{"formula": "HfSiO4", "sg": "I41/amd", "case": "F on O's site next to P on Si's site, in its lowest form at each charge", "xc": "HSE", "remark": "not checked against measurements", "thermodynamic transition level ε(0/-4) relative to the valence band maximum at a hydrostatic volumetric strain of -1.5% [eV]": 6.325, "thermodynamic transition level ε(0/-4) relative to the valence band maximum at a hydrostatic volumetric strain of +1.5% [eV]": 6.161, "(0/-4) charge transition level above the VBM at -2% biaxial strain in the (001) plane [eV]": 6.345, "(0/-4) charge transition level above the VBM at +2% biaxial strain in the (001) plane [eV]": 6.102, "ε(0/-4) − E_VBM for the lowest-energy orientation under [100] uniaxial stress at -1% strain [eV]": 6.266, "ε(0/-4) − E_VBM for the lowest-energy orientation under [100] uniaxial stress at +1% strain [eV]": 6.211}
{"formula": "SrTiO3 (amorphous)", "case": "reaction Ti-O + H2 → Ti-H + H-O of one molecule with one Ti-O bond, at one 1.8 Å bond picked as typical, with the attacked Ti bonded to 4 O, and the leaving O to 1 Ti and 4 Sr at angles of 83°, 86°, 106° and 120° to the bond", "xc": "PBE0-D3(BJ) on r2SCAN+rVV10 geometries", "remark": "the same calculation in r2SCAN+rVV10 missed its lab check on reaction energies; a learned potential made the glass; other bonds change too; the search is unsure in glasses with a metal; reducing the cations instead may be far more favourable; the attacked bond doesn't fully break", "reaction energy relative to the gas-phase molecule and the pristine glass (negative = exothermic) [eV]": 1.20}
{"formula": "Si(CH3)3* dissociation into Si(CH3)2* and CH3* on Pt(111)", "xc": "RPBE//rev-vdW-DF2", "activation energy from the adsorbed reactant [eV]": 0.60}
{"formula": "α-aluminium oxide", "sg": "R-3c", "case": "sodium-for-aluminum substitution (NaAl), charge 0, spin 1, about C1 symmetry, nucleus: O with 4 Al at 1.87 to 2.03 Å, 2.18 Å from the atom with the most spin", "xc": "HSE", "¹⁷O principal hyperfine coupling constant (smallest in magnitude) [MHz]": -1.91, "intermediate-magnitude principal value of the ¹⁷O hyperfine tensor [MHz]": -2.06, "largest-magnitude principal value of the ¹⁷O hyperfine tensor [MHz]": -72.2, "core-polarization contribution to the ¹⁷O isotropic hyperfine coupling constant [MHz]": 19.5}